Q: What does r2SCAN+rVV10 give for the reaction O-H* + HfCl4 → O-HfCl3* + HCl at a full inhibitor layer of aniline (bound by aniline + NH2* → C6H6N* + NH3; 3.8 per nm²), less one molecule per cell, on monoclinic HfO₂(001) after amination to coverages of 3.8 nm⁻² bridging NH₂ and 3.8 nm⁻² bridging OH (in-plane cell area 1.06 nm²) (remark: not checked against measurements; the slab has a lower form)?
A: The reaction energy (from the separated reactants to the separated products) is -0.63 eV.

Q: What does HSE06-D3(BJ)//r2SCAN+rVV10 give for the reaction MoCl5 → MoCl4* + Cl* (opening one of the surface's Si-O bonds) on (101) face of α-cristobalite (SiO₂) bearing 4.9 chlorine atoms per square nanometer (in-plane cell area 1.63 nm²) (remark: not checked against measurements)?
A: The reaction energy (from the separated reactants to the adsorbed products) is 1.23 eV.

Q: What does rev-vdW-DF2//r2SCAN+rVV10 give for the reaction Mo(CO)6 → Mo(CO)5* + CO* at a full inhibitor layer of 2,2,6,6-tetramethyl-3,5-heptanedione (enol) (bound by Hthd → C11H19O2* + ½ H2; 1.7 per nm²) on bare TiN(100) surface (in-plane cell area 1.78 nm²) (remark: not checked against measurements)?
A: The reaction energy (from the separated reactants to the adsorbed products) is 0.27 eV.